{"formula": "RbYTe2", "sg": "P63/mmc, no. 194", "xc": "derived from a calculation of effective masses (r²SCAN on HSE06's structure, without spin-orbit coupling)", "electron Fermi surface complexity factor": 4.1}
{"formula": "rock-salt calcium telluride", "sg": "Fm-3m, no. 225", "xc": "derived from a calculation of effective masses (r²SCAN on HSE06's structure, without spin-orbit coupling)", "electron Fermi surface complexity factor": 4.2}
{"formula": "silver bismuth sulfide (AgBiS2)", "sg": "R-3m, no. 166", "xc": "derived from a calculation of effective masses (r²SCAN on HSE06's structure, without spin-orbit coupling)", "electron Fermi surface complexity factor": 2.2}